Simulation summary

* monoclinic SnPbSTe (010) [#11], 6.5 Å thick layer: TASK calculated smallest direct gap 1.170 eV
* rhombohedral FrKI<sub>2</sub> (francium potassium iodide) [#166], (10-10) slab, 9.0 Å thick layer: HSE06 calculated smallest direct gap 3.471 eV
* tetragonal Ti<sub>2</sub>GeO<sub>6</sub> (001) [#136], 8.8 Å thick layer: HSE06 calculated smallest direct gap 3.222 eV
* monoclinic RbNaCdO<sub>2</sub> (rubidium sodium cadmium oxide) [#15], (001) slab, 4.8 Å thick layer: HSE06 calculated smallest direct gap 2.362 eV
* hexagonal BaTlSb (barium thallium antimonide) [#186], (10-10) slab, 12.6 Å thick layer: HISS+SOC calculated smallest direct gap 0.626 eV
* monoclinic NaO<sub>2</sub>Cl (100) [#15], 14.5 Å thick layer: HSE06 calculated smallest direct gap 4.542 eV
* monoclinic Ga<sub>4</sub>NP<sub>2</sub>As (010) [#8], 7.4 Å thick layer: HSE12 calculated smallest direct gap 2.575 eV
* vacancy-ordered double perovskite HfCs<sub>2</sub>Br<sub>6</sub> (111), 6.2 Å thick layer: rMS-RPBEl calculated smallest direct gap 3.783 eV
* monoclinic Ga<sub>4</sub>SiO<sub>8</sub> (001) [#12], 15.1 Å thick layer: HSE06 calculated smallest direct gap 2.915 eV
* monoclinic Pb<sub>4</sub>AsI<sub>5</sub> (010) [#12], 8.9 Å thick layer: HSE06 calculated smallest direct gap 2.023 eV
* monoclinic ZnPSeS<sub>2</sub> [#12], 2D form, thickness 1 layer: rVV10 calculated smallest direct gap 1.966 eV
* monoclinic CdZn<sub>2</sub>O<sub>3</sub> (cadmium zinc oxide) [#9], (010) slab, 5.0 Å thick layer: r2SCAN+D4 calculated smallest direct gap 1.252 eV
* hexagonal YPdAs (yttrium palladium arsenide) [#186], (11-20) slab, 8.6 Å thick layer: HSE06 calculated smallest direct gap 0.802 eV
* tetragonal ordered Sr<sub>0.8</sub>Ca<sub>0.2</sub>O (110) [#87], 22.6 Å thick layer: PBEsol calculated smallest direct gap 2.431 eV
* Ca3TaN3 [Cmcm], (001) surface, 7.6 Å film: N12 calculated smallest direct gap 0.228 eV
* stannite CdCu<sub>2</sub>SiTe<sub>4</sub> [#121]: HSE06 calculated smallest direct gap 1.325 eV